TiFe2Cd in P4/mmm by MACE-MPA-0 (machine-learned potential) => volume per atom 14.4 A^3/atom
Pb2Cd2SSe3 in Cm, 4.5 GPa by DFT-HSE06 => volume per atom 23.8 A^3/atom
IrCo7 in Fm-3m by SevenNet-0 (machine-learned potential) => volume per atom 11.1 A^3/atom
Au2InPd7Sn2 in Cm, 5 GPa by PET-MAD-S 1.6 (machine-learned potential) => volume per atom 16.2 A^3/atom
NbAl2 in P6422 by DFT-r2SCAN => volume per atom 16.8 A^3/atom
Ru6CoNi3 in P4mm, (001)-plane biaxial strain: -3.6% by DFT-PBEsol => volume per atom 11.8 A^3/atom
Ga4TeSe3 in Cm, uniaxial [010] strain of +1.6% by PET-OMat-S+D3(BJ) (machine-learned potential) => volume per atom 26.2 A^3/atom
Pd3In in Pm-3m, +1.2% biaxial strain in the (110) plane by PET-OMAD-S (machine-learned potential) => volume per atom 15.8 A^3/atom